DFT results

Compound; Space group; Case; Method; Result
Pt3S2Se4; No. 12; ultrathin sheet, 2 monolayers; rev-vdW-DF2; "mean nearest-neighbour distance 2.455 Å; height difference Δz between the highest and lowest atoms 8.098 Å; average interlayer distance d 5.212 Å"
wurtzite AlSb; -; (10-10) slab, thickness t = 15.2 Å; DFT (PBE); "mean nearest-neighbour distance 2.673 Å; separation of the film's two opposite outermost atomic planes 13.27 Å; shortest interatomic distance 2.604 Å"
Li2AgSn2; No. 141; (001) slab, thickness t = 19.8 Å; DFT (PBEsol); "mean nearest-neighbour distance 2.722 Å; separation of the film's two opposite outermost atomic planes 17.99 Å; shortest interatomic distance 2.676 Å"
Cu2SnS3; Cc; (010) surface, 11.6 Å film; DFT (PBE); "mean nearest-neighbour distance 2.305 Å; shortest interatomic distance 2.222 Å"